[LDA] (001) RuGa2 surface in #70, 13.0 Å film (remark: doubtful: it includes the strain energy of another functional's geometry): E_surf = 2.08 J m-2
[vdW-DF-C09] Au2Cu in P-62m, (10-10) surface, 6.5 Å film (remark: doubtful: it includes the strain energy of another functional's geometry): E_surf = 1.71 J m-2
[PBEsol] La2GaN3 in C2/c, (001) surface, 5.9 Å film: E_surf = 1.37 J m-2
[HSE06] (001) Y5Bi4S surface in #87, 12.3 Å film (remark: doubtful: it includes the strain energy of another functional's geometry): E_surf = 0.45 J m-2
[r2SCAN] (110) Ta5Mo4Co surface in #123, 4.5 Å film: E_surf = 2.79 J m-2
[AM05] (100) La3Ni surface in #62, 10.5 Å film (remark: doubtful: it includes the strain energy of another functional's geometry): E_surf = 1.13 J m-2
[r2SCAN+D3(BJ)-ATM+SOC] (100) HfTi2N2 surface in #71, 4.6 Å film (remark: doubtful: it includes the strain energy of another functional's geometry): E_surf = 3.21 J m-2
[r2SCAN] Sc6BiSe3 in P21/m, (010) surface, 3.8 Å film: E_surf = 0.93 J m-2
[HISS] (110) HfIrCoAl surface in #216, 6.5 Å film (remark: doubtful: it includes the strain energy of another functional's geometry): E_surf = 2.43 J m-2
[r2SCAN] (010) CsK2Br3 surface in #71, 3.4 Å film: E_surf = 0.12 J m-2
[rev-vdW-DF2] (110) MgGeN2 surface in #122, 6.6 Å film (remark: doubtful: it includes the strain energy of another functional's geometry): E_surf = 1.96 J m-2
[MACE-MPA-0 (machine-learned potential)] (100) Mg2Cd3S3Se2 surface in #44, 8.3 Å film: E_surf = 0.37 J m-2
[MACE-MPA-0 (machine-learned potential)] (001) LuTaO4 surface in #12, 13.4 Å film: E_surf = 1.17 J m-2
[r2SCAN+SOC] Ba2Au2SnAs in P-6m2, (11-20) surface, 9.2 Å film (remark: doubtful: it includes the strain energy of another functional's geometry): E_surf = 0.69 J m-2
[HSE12] (001) BaTiS4 surface in #15, 11.1 Å film (remark: doubtful: it includes the strain energy of another functional's geometry): E_surf = 0.25 J m-2
[PBEsol] (001) TiCuSb surface in #139, 13.4 Å film: E_surf = 0.93 J m-2
[SevenNet-0 (machine-learned potential)] (100) SrCo2Ga2 surface in #139, 6.2 Å film: E_surf = 0.99 J m-2
[PBEsol] (100) La3Fe2N3P2 surface in #139, 7.5 Å film: E_surf = 1.80 J m-2
[MS0] (110) Ba2Ca3Ag2 surface in #12, 4.2 Å film (remark: doubtful: it includes the strain energy of another functional's geometry): E_surf = 0.50 J m-2
[rev-vdW-DF2] HfNiP in Pnma, (010) surface, 7.3 Å film (remark: doubtful: it includes the strain energy of another functional's geometry): E_surf = 2.34 J m-2
[PBEsol] (110) Y4HfN5 surface in #87, 5.3 Å film: E_surf = 1.90 J m-2
[PBEsol] (010) Ca2PdCuAl4 surface in #38, 4.2 Å film: E_surf = 1.24 J m-2
[MS-PBEl] CaMgGe in Pnma, (100) surface, 7.4 Å film (remark: doubtful: it includes the strain energy of another functional's geometry): E_surf = 0.83 J m-2
[PBEsol+D3(BJ)] (101) cristobalite SiO2 surface in #92, 12.3 Å film (remark: doubtful: it includes the strain energy of another functional's geometry): E_surf = 0.69 J m-2 [measured: SiO2 (amorphous): mean surface energy = 0.27 J/m² (surface enthalpy)]